Calculations on AlMoV2 in P4_2/mmc (under uniaxial strain of -0.5% in the [110] direction) with MS-PBEl yield a DOS within ~0.2 eV of E_F of 1.348 states/eV per atom.

With TPSS, we obtain for VTe3 in Cmcm (at 1 GPa) a DOS within ~0.2 eV of E_F of 0.495 states/eV per atom.

Calculations on Al2In3N4Sb in R3m (at 4.5 GPa) with DFT-HSE06 yield a DOS within ~0.2 eV of E_F of 0.083 states/eV per atom.

With DFT (LDA), we obtain for SnNiAu2 in P4/nmm a DOS within ~0.2 eV of E_F of 0.547 states/eV per atom.

Calculations on PtMoNb2 in P4/mmm with DFT-r2SCAN yield a DOS within ~0.2 eV of E_F of 0.870 states/eV per atom and a Fermi-surface average of v_F of 4.100 10⁵ m/s.

With HISS, we obtain for Nb5S2 in I4/mmm a DOS within ~0.2 eV of E_F of 0.513 states/eV per atom.

With mBEEF, we obtain for Pd2PtB2 in C2 a DOS within ~0.2 eV of E_F of 0.141 states/eV per atom.

Calculations on Pt7AuSn in Imm2 with WC yield a DOS within ~0.2 eV of E_F of 0.904 states/eV per atom.